DFT results

Task: estimate the r2SCAN+D4 result for a 2D slab of magnesium chloride.
Answer: calculated band gap 7.00 eV

Q: What does r2SCAN+D3(BJ) give for a sheet of SnS2 (two layers, parallel, S over Sn)?
A: The binding energy of the two layers is 0.257 J/m².